Computed values

Mo2S3Te (space group Cm), sheet, 1 layer by LDA (remark: doubtful: it includes the strain energy of another functional's geometry) => formation energy per atom -0.83 eV atom⁻¹
Ba2GeSe2Te2 (space group P21/m) by PBEsol => formation energy per atom -1.23 eV atom⁻¹